Simulation summary

Calculations on a defect pair of a substitutional Li impurity at the Ga site and a substitutional Si impurity at the Ga site (LiGa–SiGa) in monoclinic gallium oxide (charge 0, spin 1/2, on the Ga site with 4 O at a mean 1.84 Å and the Ga site with 4 O at a mean 1.84 Å, about C1 symmetry, nucleus: Ga with 4 O at 1.83 to 1.86 Å, 3.3 Å from the atom with the most spin) with PBEsol on HSE06 geometries yield a ⁶⁹Ga quadrupole coupling constant of 16.2 MHz and a ∫(ρ↑ − ρ↓) dV over the atom's Voronoi cell of -0.001 electrons.
Calculations on a defect pair of a substitutional Mn impurity at the Ga site and a substitutional Sn impurity at the Ga site (MnGa–SnGa) in wurtzite gallium nitride (space group P63mc, No. 186) (charge +1, spin 2, about C1 symmetry, nucleus: Ga with 4 N at 1.94 to 1.95 Å, 3.18 Å from the atom with the most spin) with r2SCAN on HSE06 geometries (remark: the sign means little, as η is near 1) yield a ⁶⁹Ga quadrupole coupling constant of -4.31 MHz.